- amorphous In-Ga-Zn oxide (In:Ga:Zn = 3:2:1), O atom (bonded to 3 In; to 4 In without the defect; 2.41 Å from the defect) at an O vacancy holding one H (charge +1; as H on metal; the missing O was bonded to 2 In, 1 Ga and 1 Zn; nearest metals Ga at 1.9 Å, Zn at 2.1 Å, In at 2.3 Å, In at 2.7 Å and In at 3.2 Å): LAK on r2SCAN geometries (remark: such values missed their lab check; a learned potential made the glass) ¹⁷O QCC (C_Q) 4.30 MHz